{"compound": "amorphous Ga-Zn mixed oxide with a molar Ga-to-Zn ratio of 1:2", "system": "O atom (bonded to 2 Ga and 1 Zn; 3.57 Å from the defect) at interstitial H (charge +1; as a hydroxyl; nearest metals Zn at 2.4 Å, Zn at 2.5 Å, Ga at 2.6 Å, Zn at 2.7 Å and Ga at 3.4 Å)", "method": "r2SCAN", "remark": "not checked against measurements; a learned potential made the glass; includes a lasting rearrangement of the glass; without the cell's charged background, about 0.2 eV higher per unit of positive charge; with the core hole its sign may differ", "initial-state contribution to the O 1s binding energy shift from the average over O atoms in the defect-free film [eV]": 0.17, "initial-state contribution to the O 1s binding energy shift, referenced to the same atom with no defect present [eV]": -0.09}
{"compound": "otherwise H-terminated Si(110)", "system": "band of the symmetric Si-H stretch of SiH3 bonded to Si (one mode per cell) at the reacting site after the step Si2H6(g) → SiH3* + SiH3* (at two bonded surface atoms (bare Si and bare Ge)), cell area 1.3 nm²", "method": "r²SCAN+rVV10", "remark": "the product may have lower forms", "harmonic frequency [cm⁻¹]": 2189, "Morse estimate of the anharmonic vibrational wave number [cm⁻¹]": 2111, "harmonic wavenumber with deuterium substituted for hydrogen [cm⁻¹]": 1561}
{"compound": "rock-salt magnesium oxide", "system": "Cu incorporated on the Mg sublattice, N↑ − N↓ equivalent to 2 μB at q = +1 and 1 μB at q = 0", "method": "HISS", "remark": "such values missed their lab check", "PL FWHM (0 K, electron capture, initial charge +1) [eV]": 0.75}
{"compound": "Al,Sc-codoped t-HfO₂ (P42/nmc) with 3.12% Al and 3.12% Sc on the cation sublattice and 1.56% of O sites vacant for charge compensation", "system": "relaxed lattice parameters and positions (zero stress), one Hf₃₀AlScO₆₃ SQS, no configurational averaging", "method": "LDA", "remark": "the same calculation in r2SCAN+rVV10 missed its lab check; the tetragonal cell is distorted, and is tetragonal only on average", "mean static dielectric constant at fixed strain": 31.9, "smallest principal component of the clamped static dielectric tensor": 20.6, "median principal value of the static relative permittivity tensor, constant strain": 33.3, "largest eigenvalue of the static dielectric tensor at fixed strain": 41.7}
{"compound": "Si–Si bond cleavage in SiF₃-Si(GeH₃)₃ (SiGe cluster model) by H2O in aqueous solution", "system": "associative pathway in pure water, 3 extra explicit H2O", "method": "r²SCAN-D4/SMD//B3LYP-D4", "remark": "this method missed its lab check; in ωB97M-V/SMD it lies below a neighboring minimum, so is no barrier from that side", "Gibbs free energy of TS3 (2 H transfers) relative to the separated reactants at 25 °C [kJ mol⁻¹]": 50.6}
{"compound": "Al₃Sc (scandium trialuminide)", "space_group": "Pm3̄m", "system": "vacancy-assisted Hf migration, starting pair Hf_Al–V_Al, lowest pair with Hf at Sc's site, elemental or spontaneous-vacancy rich limits, no competing compounds", "method": "PBEsol on r²SCAN geometries", "remark": "the same calculation in r2SCAN missed its lab check; an upper bound; diffusion in real samples may be far faster", "E_a for diffusion, equilibrium c_v, Al-rich [eV]": 2.59, "E_a for diffusion, equilibrium c_v, Sc-rich [eV]": 1.96}
{"compound": "Si vacancy near the interface of coherently strained Si₀.₅Ge₀.₅ on a Si(001) substrate", "system": "at a depth of 3.4 Å in the Si from interface 1", "method": "HISS", "remark": "one site in one model; shallow levels aren't counted; the defect moves or rebonds away from this site", "energetically favoured charge state with E_F at the top of the Si₀.₅Ge₀.₅ valence band [e]": 0.00, "thermodynamically stable charge state at E_F = E_CBM in Si₀.₅Ge₀.₅ [e]": -2}
{"compound": "bare, unpassivated (100) TiN", "system": "Cl atom (bonded to Ti of the surface) of the adsorbed product of the step ZrCl4 → ZrCl3* + Cl*, adsorbed at an areal density of 0.86/nm²", "method": "RPBE ΔSCF on r²SCAN+rVV10 geometries", "remark": "not checked against measurements; the product may have lower forms", "ΔBE(Cl 2p3/2) vs. Cl bonded to Zr in ZrCl₄(g) (adsorbate-free surface work function Φ added) [eV]": -5.22}
{"compound": "bare Ir(111) surface", "system": "band of the bend of IrH bonded to 9 Ir (mixed with the rock of GeH3 bonded to Ir; the higher in wavenumber of 2 such; one mode per cell) at the reacting site after the step GeH4 → GeH3* + H*, cell area 1.0 nm²", "method": "rev-vdW-DF2", "remark": "not checked against measurements; the product may have lower forms", "IR intensity per cell with the field normal to the surface [km/mol]": 0.4}
{"compound": "manganese at a Σ3 (112)[11̄0] symmetrical tilt grain boundary in face-centered cubic copper", "system": "solute concentration per unit boundary area: 1.6 nm⁻²", "method": "RPBE", "remark": "the same calculation in r2SCAN missed its lab check", "ΔE_seg of the lowest-energy segregation site vs. the most stable bulk Cu site (negative = favourable) [eV]": -0.09}
{"compound": "indium substituting for hafnium near the interface of amorphous HfO₂ on amorphous In₃GaZn₂O₈", "system": "1.2 Å into amorphous HfO₂ from interface 2, site bonded to 6 O, E_F at the VBM of amorphous In₃GaZn₂O₈, vs tetragonal In and hcp Hf", "method": "HISS", "remark": "one site in one model; a hybrid's energy for a metal is a doubtful reference; not checked against measurements", "defect formation energy E_f for q = +1 [eV]": 6.14, "defect formation energy E_f for q = 0 [eV]": 8.22, "defect formation energy E_f for q = -1 [eV]": 9.68}
{"compound": "HCl-induced splitting of Sc(OH)₂(H₂O)-OSc(OH)₂(H₂O) (Sc₂O₃ model cluster) at its Sc–O bond under aqueous conditions", "system": "3 additional explicit water molecules, 1 M preassociated etchant, incoming ligand binds to the metal first", "method": "ωB97M-V/SMD//B3LYP-D4", "remark": "this method missed its lab check; includes the metal's uptake of water; the metal may hold too few waters; forms with a further bridge, which can be much lower, were left out", "electronic energy of TS1 (Sc–Cl bond formation) relative to the isolated reactants [kJ mol⁻¹]": -184.9, "relative electronic energy of TS2 (Sc-O scission, separated reactants as zero) [kJ mol⁻¹]": -165.9}
{"compound": "reaction Ti(C6H6)2* → Ti(cyclo[CCHCHCHCHCH])(C6H6)* + H* on Si-terminated C54-TiSi2(111) precovered with 7.7 CH3 per nm²", "system": "surface cell area 1.82 nm²", "method": "rev-vdW-DF2", "remark": "this method missed its lab check on clean surfaces' barriers; the surface itself rearranges; the layer rearranges into a higher form than its reference, and a lower one may exist; the barrier may be too low, as DFT didn't follow the whole path", "energy barrier for the surface reaction from the adsorbed initial state [eV]": 2.31, "E_TS relative to the gas-phase reactant [eV]": 1.78}
{"compound": "amorphous Ga-Zn mixed oxide with a molar Ga-to-Zn ratio of 5:1", "system": "O atom (bonded to 3 Ga; 3.83 Å from the defect) at interstitial H (charge -1; as H on metal; nearest metals Ga at 1.5 Å, Zn at 2.2 Å, Ga at 2.7 Å, Ga at 3.0 Å and Ga at 3.3 Å)", "method": "r2SCAN", "remark": "not checked against measurements; a learned potential made the glass; usually not the lowest form at this charge; includes a lasting rearrangement of the glass; without the cell's charged background, about 0.2 eV higher per unit of positive charge; with the core hole its sign may differ", "initial-state contribution to the O 1s binding energy shift from the average over O atoms in the defect-free film [eV]": 0.04, "initial-state contribution to the O 1s binding energy shift, referenced to the same atom with no defect present [eV]": 0.07}
{"compound": "amorphous In-Ga mixed oxide with a molar In-to-Ga ratio of 1:2", "system": "O atom (bonded to 3 Ga; 3.19 Å from the defect) at an O vacancy holding one H (charge -1; as H on metal; the missing O was bonded to 1 In and 2 Ga; nearest metals Ga at 1.8 Å, In at 2.1 Å, Ga at 2.4 Å, In at 3.0 Å and Ga at 3.6 Å)", "method": "r2SCAN", "remark": "not checked against measurements; a learned potential made the glass; it may ionize in a larger cell; metals trap two of the electrons, and in HSE06 such forms are almost never as stable as charge +1; without the cell's charged background, about 0.2 eV higher per unit of positive charge; with the core hole its sign may differ", "initial-state contribution to the O 1s binding energy shift from the average over O atoms in the defect-free film [eV]": 0.16, "initial-state contribution to the O 1s binding energy shift, referenced to the same atom with no defect present [eV]": -0.05}
{"compound": "vacant O site near the interface of SiO₂ on both polar faces of Al₀.₂₅Ga₀.₇₅N", "system": "3.0 Å into the amorphous SiO2 from interface 1, the metal face, (0001), of Al0.25Ga0.75N against SiO2, total charge 0, reaction: Si-Si + H2O → Si-OH + H-Si", "method": "RPBE", "remark": "one path at one site in one model; may include a change elsewhere in the stack; not checked against measurements", "formation energy of the initial state from the neutral site and gas-phase H₂O [eV]": -0.59, "transition-state energy relative to the isolated neutral site and gas-phase H₂O [eV]": 2.47, "final-state energy, E_FS, with the bare neutral site and H₂O in the gas phase as the energy zero [eV]": -0.07}